Simulation summary

Q: What does RPBE ΔSCF on r2SCAN+rVV10 geometries give for a Ga atom (bonded to 3 C, and to N of the surface) of intact adsorbed GaMe3 on bare TiN(100) surface (coverage = 0.86/nm2) (remark: its lab check passed, but had no case like this; its calibration, in a metal, may not carry over; the hole is probably overscreened in this small cell)?
A: The Ga 2p3/2 core-level binding energy (CLBE, Fermi-level reference, aligned to one measured peak) is 1117.32 eV.

Task: estimate the ωB97X-D3(BJ) result for gaseous Si(CH2SiMe3)Cl3⁺ (doublet, cation of: trichloro(trimethylsilylmethyl)silane).
Answer: zero-point energy 3.880 eV

Task: estimate the r2SCAN + Landauer transport result for Al substituting for Ru at the Σ3 (112)[1-10] symmetric tilt grain boundary in CsCl-type RuAl (2.29 solute atoms per nm²) (remark: this method missed its lab check on pure metals' clean boundaries; the solute changed the boundary's structure; may not be converged).
Answer: change in specific resistance relative to the clean grain boundary 0.512 fΩ m², areal resistance 1.17 fΩ m², electron reflection coefficient R (mean) 61.5 % and area-normalised Landauer conductance, G/A 0.5266 ×10¹⁵ S/m²

Task: estimate the LAK on r2SCAN geometries result for an In atom (bonded to 5 O at 2.06 to 2.21 Å) in amorphous In-Zn-O with In:Zn = 1:1 (defect-free, melt-quenched sample 4) (remark: such values missed their lab check, which had only other elements; a learned potential made the glass).
Answer: C_Q (e²qQ/h) of ¹¹⁵In 200 MHz

Q: What does r²SCAN give for a Zn atom (neighbours O at 1.92, 1.95 and 1.98 Å; H at 1.63 Å; nearest metal Zn at 2.82 Å; 1.63 Å from the defect) at an O vacancy holding two H (charge +1; as two H on metals; the missing O was bonded to 1 In and 3 Zn; nearest metals Zn at 1.9 Å, Zn at 2.1 Å, Zn at 2.2 Å, In at 2.4 Å and Zn at 3.0 Å) in amorphous In-Zn-O with In:Zn = 1:3 (remark: a learned potential made the glass; the structure isn't a minimum in HSE06; the isotropic part lacks core polarization; this form is never the stable one in HSE06)?
A: The isotropic ⁶⁷Zn hyperfine coupling constant is 27.4 MHz, the smallest-magnitude principal value of the ⁶⁷Zn hyperfine tensor is 20.4 MHz, the ⁶⁷Zn hyperfine coupling Ayy (intermediate-magnitude principal value) is 24.4 MHz and the largest-magnitude principal component of the zinc-67 hyperfine interaction is 37.5 MHz.

Q: What does r2SCAN+rVV10 give for tetragonal (P42/nmc) HfO2 with In on 18.8% of the cation sites and compensating vacancies on 4.69% of the O sites (stress-free, one quasi-random Hf26In6O61 cell) (remark: the tetragonal cell is distorted, and is tetragonal only on average)?
A: The average effective coordination number of In is 6.3, the average bond length of In is 2.201 angstrom, the average effective coordination number of Hf is 6.8, the average bond length of Hf is 2.137 angstrom, the average effective coordination number of O is 3.5 and the average bond length of O is 2.149 angstrom.

Task: estimate the LAK on r2SCAN geometries result for a Zn atom (bonded to 4 O; 3.40 Å from the defect) at an O vacancy holding one H (charge +1; as H on metal; the missing O was bonded to 1 In and 2 Zn; nearest metals Zn at 2.0 Å, In at 2.1 Å, Zn at 2.3 Å, Ga at 2.8 Å and Ga at 3.0 Å) in am-InGaZnO4 (remark: such values missed their lab check; a learned potential made the glass).
Answer: C_Q (e²qQ/h) of ⁶⁷Zn -16.7 MHz

Task: estimate the rev-vdW-DF2 result for the elementary step COH* + * → OH* + C* on Mo(110).
Answer: C–O distance in the transition state, breaking bond 1.86 angstrom, absolute value of the transition-state imaginary frequency, frozen slab 395 cm^-1, q_Bader(ads) at the TS -1.33 e and ZPE correction to the forward barrier -0.04 eV

Q: What does RPBE + a wind-force scattering model give for the migration of a substitutional Ir impurity atom into a neighboring V_Rh in Rh (Fm-3m, no. 225) (jump distance 2.69 Å, fractional displacement (0, 0.5, 0.5)) (remark: the same calculation in r2SCAN missed its lab check; the calculated sign isn't robust; its sign is often wrong in transition metals)?
A: The wind effective charge–resistivity product K for current along the hop direction (negative if the atom is pushed with the electrons) is 7 μΩ-cm.

Task: estimate the rev-vdW-DF2 on r2SCAN+rVV10 geometries result for the reaction Si-C + H2S → Si-SH + H-C of one molecule with one Si-C bond in hydrogenated amorphous silicon carbonitride (SiCN:H) with 39% H (modelled as Si36N22C28H54) (mean over 3 typical bonds) (remark: the same calculation in r2SCAN+rVV10 missed its lab check on reaction energies; the glass is a bond-switching model; many such bonds gave no path).
Answer: ΔE_rxn (vs. free molecule + empty glass, negative = favourable) 1.33 eV

Task: estimate the optB88-vdW//rev-vdW-DF2 result for the conversion of adsorbed N2H4 to 2 NH2 adsorbates on acac/Ru(0001) at a surface ligand density of 1.9 nm⁻² (1.59 nm² cell, acac: acetylacetonate) (remark: the same calculation in rev-vdW-DF2 missed its lab check on clean surfaces' barriers).
Answer: activation energy from the adsorbed reactant 0.59 eV and Ea,rev (from separately adsorbed products) 1.66 eV

Task: estimate the r2SCAN+rVV10 result for adsorbed Rh cluster of size n = 5 on W(110) (lowest-energy structure found, unreacted with the surface) (remark: this method missed its lab check).
Answer: energy per atom to break the cluster up completely into isolated adatoms on the surface 0.18 eV, E_(N−1) + E1 − EN (adsorbed clusters and isolated adatom) 0.28 eV, E_f/atom, referenced to the bulk metal -0.71 eV, Eb/n relative to isolated gas-phase atoms (positive = bound) 6.50 eV and ΔE of fission into supported clusters of size 3 and 2 0.54 eV

Task: estimate the HISS result for an interstitial Cd atom (Cd_{i}) in c-Si (net spin moment: 1 μB for charge +1, 0 μB for charge 0, metastable defect configuration for charge 0) (remark: one charge is never the lowest (negative U); such barriers missed their lab check, and real ones can be far lower).
Answer: Marcus electron-capture barrier, q = +1 1.66 eV

Q: What does harmonic transition-state theory on r2SCAN+rVV10//rev-vdW-DF2 give for the reaction CH3CCHCCH2* → CH3CCH* + CH2C* on Al/Rh-terminated RhAl(110) (remark: the same calculation in rev-vdW-DF2 missed its lab check on barriers; the barrier may be too low, as DFT didn't follow the whole path)?
A: The decadic logarithm of the forward rate coefficient in s⁻¹ at 200 °C is -0.1, the decadic logarithm of the forward rate coefficient in s⁻¹ at 300 °C is 2.3, the decadic logarithm of the forward rate coefficient in s⁻¹ at 400 °C is 4.0 and the log10 of the backward rate constant in site⁻¹ s⁻¹ at 300 °C and unit coverages is 2.9.

Q: What does PBE0-D3(BJ) on r2SCAN+rVV10 geometries give for the reaction Si-O + HF → Si-F + H-O of one molecule with one Si-O bond in MgSiO3 in non-crystalline form (one representative site: d(Si–O) = 1.61 Å, attacked Si neighbors 4 O, leaving O neighbors 2 Si + 1 Mg, ∠Si–O–X = 126°, 130° from this bond) (remark: a learned potential made the glass; the attacked bond doesn't fully break; a higher saddle may lie on the way)?
A: The computed band gap Eg at Γ for the transition structure is 6.51 eV.

Q: What does transition-state theory on r2SCAN+rVV10 give for the reaction [CHO2]* + HfCp(NMe2)3 → NMe2* + [CHO2]Hf(C5H5)(NMe2)2* (HfCp(NMe2)3 = (cyclopentadienyl)tris(dimethylamido)hafnium) at a full inhibitor layer of HCOOH (bound by HCOOH + OH* → CHO2* + H2O; 6.7 per nm²), less one molecule per cell, on amorphous HfO2 with 6.7×10¹⁴ OH/cm² (surface cell area 1.19 nm², p = 10 Pa) (remark: not checked against measurements; from a constrained structure, not a true saddle; one patch of a glass that a learned potential made; the product can fall back, so it assumes a further step that takes 1 s; the top may be a constrained point on the way into the layer; with estimated vibrations)?
A: The log₁₀ of the net reaction rate per surface site (s⁻¹) at 150 °C, side reactions ignored is -5.6, the log₁₀ of the net reaction rate per surface site (s⁻¹) at 250 °C, side reactions ignored is -8.4 and the log₁₀ of the net reaction rate per surface site (s⁻¹) at 350 °C, side reactions ignored is -10.3.

Q: What does ωB97M-V//r2SCAN+rVV10 give for the reaction Sc* + 3 F* + HI(g) → Sc vacancy + ScF2I(g) + HF(g) at a top Sc atom (originally bonded to 5 F) on five-coordinate site of ScF3(100) (1.62 nm² surface cell) (remark: r2SCAN+rVV10 missed its lab check on which materials etch; the vacancy's form may be peculiar to r2SCAN+rVV10)?
A: The ΔE_rxn per atom removed (overall reaction) is 5.63 eV.

Q: What does r2SCAN on HSE06 geometries give for As substituting for Si (As_{Si}) in alpha-quartz SiO2 (P3221, no. 154) (charge 0, spin 1/2, about C2 symmetry, nucleus: As with 4 O at 1.74 to 1.82 Å, part of the defect and with the most spin) (remark: this charge is never the stable one)?
A: The eQV_zz/h at the ⁷⁵As nucleus is -72.8 MHz and the spin density integrated over the atom's Voronoi cell is 0.391 electrons.

Task: estimate the HSE06-D3(BJ)//r2SCAN+rVV10 result for the reaction Si-H* + Hf(NMe2)4 → Si-Hf(NMe2)3* + HNMe2 (ligand exchange on a hydrogen-ended surface) on 4H-SiC(0001), with one H on each top Si atom (0.98 nm² surface cell) (remark: not checked against measurements; on the hexagonally stacked one of this polytype's two terraces).
Answer: precursor-state adsorption energy before reaction (negative = bound) -0.80 eV and reaction energy from separated reactants to separated products -0.05 eV

Q: What does RPBE//rev-vdW-DF2 give for SiH2Cl2 adsorbed on Ru/Si-terminated CsCl-type RuSi(110) (remark: the same calculation in rev-vdW-DF2 missed its lab check; some starts fell apart, so it may be short-lived)?
A: The surface binding energy of the adsorbate, Eb (negative if bound) is -0.79 eV and the formation energy w.r.t. HCl(g) + SiH4(g) + H2(g) is -2.21 eV.

Q: What does r²SCAN give for vacancy-mediated migration of Ni in WC (P-6m2, no. 187) (substitutional on the W site, paired with V_W) (remark: this method missed its lab check)?
A: The Ea for diffusion at constant cv is 2.83 eV.

Task: estimate the B3LYP-D4/C-PCM result for the second intermediate in the aqueous cleavage of the Si-N bond of Si(CH3)2(NH2)-NHSiH3 (a cluster model of SiCN) by water (helped by H3PO4) (3 further explicit waters, etchant at 1 mol/L, associative path; at this point: adduct).
Answer: Si–N distance to the leaving group 2.084 angstrom, length of the new Si-O bond 1.673 angstrom and entering group–reaction centre–leaving group bond angle 90 degrees

Q: What does HISS give for a vacant O site near the amorphous SiO2/monolayer MoS2 interface (2.5 Å into the amorphous SiO2 from interface 1, total charge 0, reaction: Si-Si + H2O → Si-OH + H-Si) (remark: one path at one site in one model; the reactants have a lower arrangement; not checked against measurements)?
A: The forward barrier height is 1.14 eV and the reaction energy ΔEr (EFS − EIS) is -2.44 eV.

Task: estimate the r²SCAN result for the N_O defect in a-In-Zn-O (In/Zn = 2/1) (O site, originally CN = 3 with r(O–In) = 2.09, 2.09, 2.12 Å) (remark: a learned potential made the glass; not checked against measurements, and a related check on crystals missed; the RPA puts such levels lower in energy; one site in one model; includes a lasting rearrangement of the glass).
Answer: (+/-) level's depth below the conduction band minimum -0.14 eV